Computed values

Calculations on the O atom (of those within 4 Å) whose 1s level changes most at interstitial H (charge -1) in InGaZnO4 with an amorphous structure with r2SCAN (remark: such values missed their lab check; a learned potential made the glass; some sites aren't minima in HSE06; some sites include a lasting rearrangement of the glass; most sites probably have a lower form) yield a size of the quadrupole coupling C_Q of ¹⁷O (mean over the 8 sites where it's bonded to 2 In and 1 Ga) of 4.61 MHz, a size of the quadrupole coupling C_Q of ¹⁷O (mean over the 5 sites where it's bonded to 2 In, 1 Ga and 1 Zn) of 3.34 MHz, a size of the quadrupole coupling C_Q of ¹⁷O (mean over the 3 sites where it's bonded to 3 In) of 5.18 MHz, a size of the quadrupole coupling C_Q of ¹⁷O (mean over the 3 sites where it's bonded to 1 In and 2 Ga) of 4.94 MHz, a size of the quadrupole coupling C_Q of ¹⁷O (mean over the 4 sites where it's bonded to 1 In, 1 Ga and 1 Zn) of 4.12 MHz and a size of the quadrupole coupling C_Q of ¹⁷O (mean over the 16 sites where it's bonded to 1 In, 1 Ga and 2 Zn) of 2.49 MHz.